Simulation summary

compound; symmetry; system; functional; remark; average electron effective mass [m_e]; experimental value
monoclinic SnGe₄STe₄; Cm; -; PBE; -; 0.17; -
trigonal PbSbAsO₆; P312; -; PBE; -; 0.37; -
tetragonal ordered AlP₀.₆Sb₀.₄; I4̄m2; -; PBEsol; doubtful; 0.26; -
LuNbO4; P21; -; PBE; -; 2.21; -
hexagonal ordered Mo₀.₂₅W₀.₇₅O₂; P6̄m2; -; revPBE; -; 0.65; -
rhombohedral ZnSc₂O₄; R3m; -; PBE; -; 0.47; -
rhombohedral CdSnS₃; R3̄; -; PBE; -; 0.07; -
tetragonal AuI (aurous iodide); P4₂/ncm; -; LDA; -; 0.50; -
monoclinic LaScTaNbO₈; C2; -; PBEsol; doubtful; 2.17; -
orthorhombic Sb₂Se₃ (diantimony triselenide); Pnma; 2D slab, 2 layers; PBE+D3(BJ); doubtful; 0.19; -
monoclinic MgCd₄HgSeS₅; Cm; -; PBEsol; -; 0.11; -
monoclinic Mg₃HgGe₂Se₈; C2; -; PBE; -; 0.14; -
monoclinic Ga₂Te₂Se; Cc; -; PBE; -; 0.15; -
monoclinic Ga₄AlAs₂PSb₂; Cm; -; LDA; -; 0.05; -
rhombohedral Bi₂Te₃ (dibismuth tritelluride); R3̄m; -; LDA; doubtful: the gap is so narrow that the bands may be inverted; 0.08; electron mass 0.58 m_e (tetradymite, density-of-states)
orthorhombic Ba₂SrHf₂TiO₉; Cmmm; -; PBE+U; -; 0.73; -
In3Al2GaP3As3; Cm; -; RPBE; -; 0.09; -
germanane (germanium monohydride); P3̄m1; 2D slab, 3 layers; r2SCAN+rVV10; -; 0.06; -
orthorhombic CdCO₃ (cadmium(II) carbonate); Pnma; -; r2SCAN; -; 0.59; -
orthorhombic ordered W₀.₅Mo₀.₅Te₂; Pmmn; -; PBE; doubtful; 0.47; -
rhombohedral ordered PbS₀.₈Se₀.₂; R3̄m; -; PBE; doubtful; 0.12; -
trigonal ordered PtSe₀.₂₅S₁.₇₅; P3m1; -; LDA; -; 0.26; -
trigonal PtS₂ (platinum disulphide); P3̄m1; 2D slab, 5 layers; rev-vdW-DF2; -; 0.36; -
Cd4TeSe2S; P-42m; -; PBE; -; 0.05; -
orthorhombic Mg₂Zn₂S₃Se; Pmm2; -; PBEsol; -; 0.19; -
monoclinic MgCd₂Zn₃O₆; C2; -; PBE+D3(BJ); -; 0.14; -
monoclinic indium(II) selenide; C2/m; -; PBE+D3; doubtful; 0.21; InSe (phase not stated): electron mass 0.143 m_e
monoclinic Zn₆TeSO₄; Cm; -; PW91; -; 0.12; -
monoclinic Mg₄SeSTe₂; Pm; -; LDA; -; 0.20; -
tetragonal Na₃AsSe₄; P4̄2₁c; -; LDA; -; 0.47; -
orthorhombic ordered Ga₀.₂Al₀.₈P; Imm2; -; revPBE+D3(BJ); doubtful; 0.34; -
monoclinic ordered GaSe₀.₂₅S₀.₇₅; Cm; 2D slab, 2 layers; r2SCAN+D3(BJ); -; 0.24; -